{"formula": "fluorinated α-Al2O3(0001), with 10.2 F per nm²", "case": "top Al atom (originally bonded to 3 F and 3 O) carrying 2 py (py = pyridine), in a rebuilt form of the surface, 1.37 nm² cell", "xc": "r²SCAN+rVV10", "remark": "a state may be metastable; the starting site has a lower form; the surface has many rebuilt forms, and lower ones may exist", "Bader charge on Al [e]": 2.58, "Σq_Bader over the ligands [e]": 0.16, "Δz of the Al atom (positive outward) [Å]": 0.81, "bond length from the Al atom to its nearest bonded surface atom [Å]": 1.71, "number of bonds still linking the Al atom to the surface": 3}
{"formula": "five-coordinate site of α-AlF3(01-12)", "case": "top Al atom (originally bonded to 5 F) carrying 2 NMe3, 1.92 nm² surface cell", "xc": "r²SCAN+rVV10", "remark": "a state may be metastable", "Bader charge on Al [e]": 2.59, "Σq_Bader over the ligands [e]": 0.16, "Δz of the Al atom (positive outward) [Å]": 3.19, "bond length from the Al atom to its nearest bonded surface atom [Å]": 1.79, "number of bonds still linking the Al atom to the surface": 2}